HSE06 on r²SCAN geometries gives an In atom (bonded to 5 O and 1 H; to 5 O without the defect; 1.88 Å from the defect) at an O vacancy holding one H (charge -1; as H on metal; the missing O was bonded to 3 In; nearest metals In at 1.9 Å, In at 2.0 Å, In at 2.2 Å, Zn at 3.0 Å and In at 3.1 Å) in amorphous InGaZnO4 (remark: such values missed their lab check, which had only other elements; a learned potential made the glass; it may ionize in a larger cell; metals trap two of the electrons, and in HSE06 such forms are almost never as stable as charge +1) a quadrupole coupling C_Q of ¹¹⁵In of 167 MHz.